monoclinic K3AsP2 in C2/c, No. 15, +0.8% uniaxial strain along [100] / PBEsol / E_strain: 0.032 meV atom⁻¹ / applied uniaxial stress (σ > 0 for tension): 0.047 GPa
monoclinic RuO4 in C2/c, No. 15, +2% biaxial strain in the (001) plane, other dimensions held / rev-vdW-DF2 / E_strain: 0.101 meV atom⁻¹ / average of the two in-plane principal stresses (tension taken as positive): 0.477 GPa
L12 PdCu3 in Pm-3m, +1.5% uniaxial strain along [110] / OFR2 / E_strain: 1.415 meV atom⁻¹ / applied uniaxial stress (σ > 0 for tension): 2.162 GPa
tetragonal BaPtSi3 in I4mm, No. 107, -3% biaxial strain in the (001) plane / PET-OMAD-S (machine-learned potential) / E_strain: 18.85 meV atom⁻¹ / average of the two in-plane principal stresses (tension taken as positive): -5.461 GPa
triclinic MgGa2SSe3 in P1, No. 1, +1% uniaxial strain along [001] / PBEsol / E_strain: 0.361 meV atom⁻¹ / applied uniaxial stress (σ > 0 for tension): 0.517 GPa
rhombohedral Ga7As6Sb in R3m, No. 160, +2% biaxial strain in the (0001) plane / PET-OMat-S (machine-learned potential) / E_strain: 7.754 meV atom⁻¹ / average of the two in-plane principal stresses (tension taken as positive): 2.406 GPa
orthorhombic tridymite (SiO2) in C222_1, No. 20, +3.6% shear strain between [001] and [100] / BKS (force field) / E_strain: 1.675 meV atom⁻¹ / σ_shear: 1.005 GPa
monoclinic Y4N2STe2 in C2/m, No. 12, +0.8% uniaxial strain along [001] / PBEsol / E_strain: 0.122 meV atom⁻¹ / applied uniaxial stress (σ > 0 for tension): 0.276 GPa
tetragonal CdSn4Se5 in I4/m, No. 87, -0.75% biaxial strain in the (001) plane / PBEsol / E_strain: 1.603 meV atom⁻¹ / average of the two in-plane principal stresses (tension taken as positive): -1.195 GPa
orthorhombic SnCd3SeTe3 in Amm2, No. 38, +4.5% shear strain between [100] and [010] / r2SCAN-L / E_strain: 2.117 meV atom⁻¹ / σ_shear: 0.411 GPa
Ag2FeSnS4 in Fmm2, -1% biaxial strain in the (001) plane / SevenNet-0 (machine-learned potential) / E_strain: 0.617 meV atom⁻¹ / average of the two in-plane principal stresses (tension taken as positive): -0.419 GPa
stannite Cu2HgSnSe4, +1% biaxial strain in the (001) plane / PBEsol / E_strain: 0.826 meV atom⁻¹ / average of the two in-plane principal stresses (tension taken as positive): 0.576 GPa
In5AlN4P2 in P3m1, -2% uniaxial strain along [11-20] / PET-OMat-S (machine-learned potential) / E_strain: 1.918 meV atom⁻¹ / applied uniaxial stress (σ > 0 for tension): -1.629 GPa
tetragonal SrCu2O4 in I4_1/a, No. 88, +2.4% shear strain between [110] and [001] / r2SCAN / E_strain: 1.041 meV atom⁻¹ / σ_shear: 1.153 GPa
orthorhombic BaIr2Ga5 in Immm, No. 71, +1.5% shear strain between [001] and [100] / PET-OMAD-S (machine-learned potential) / E_strain: 0.351 meV atom⁻¹ / σ_shear: 0.368 GPa
HfSi4C4Sn in Cm, +1.5% biaxial strain in the (001) plane / GAM / E_strain: 4.171 meV atom⁻¹ / average of the two in-plane principal stresses (tension taken as positive): 3.025 GPa